Computed values

DD-PBE0 gives Cl_O in low-density a-InGaZnO₄ (4.75 g/cm³) (at the oxygen position bound to zinc at 1.95, 2.00 and 2.05 Å and to indium at 2.06 Å before defect formation) (remark: a learned potential made the glass; not checked against measurements; one site in one model; includes a lasting rearrangement of the glass) a reaction energy for filling the oxygen vacancy with ½Cl₂ (charge state 0 → +1, Fermi level at the CBM, negative if favorable) of -1.66 eV.
r²SCAN predicts that the F-for-O substitution in amorphous Ga-Zn oxide with 1 Ga to every 2 Zn (oxygen position formerly bound to one gallium (1.77 Å) and two zinc atoms (1.90, 1.96 Å)) (remark: a learned potential made the glass; not checked against measurements; one site in one model) has a reaction energy for filling the oxygen vacancy with ½F₂ (charge state 0 → +1, Fermi level at the CBM, negative if favorable) of -4.21 eV and a reaction energy for filling the oxygen vacancy with ½F₂ (charge state +2 → +1, Fermi level at the CBM, negative if favorable) of -5.14 eV.